We ran r2SCAN on the H interstitial in Ho₂AlGe₂ in Immm, #71 (remark: 4f moments left out) and found that its binding energy of one added H atom is 0.45 eV, its volume that one added H atom takes up is -0.1 Å³ and its change of the cell's net moment with one H atom added is 0.00 μB. We ran r2SCAN on interstitial H in Nd7Pt3 in P63mc (remark: 4f moments left out) and found that its binding energy of one added H atom is 0.87 eV, its volume that one added H atom takes up is 6.4 Å³ and its change of the cell's net moment with one H atom added is 1.23 μB. When interstitial H in BeCN2 in Pna21 is calculated with r2SCAN (remark: in a cell of 32 atoms), the binding energy of one added H atom is -2.59 eV and the volume that one added H atom takes up is 6.6 Å³. When interstitial H in Mg2Ge in Pnma is calculated with r2SCAN, the binding energy of one added H atom is -0.45 eV, the volume that one added H atom takes up is 5.2 Å³ and the change of the cell's net moment with one H atom added is 0.00 μB.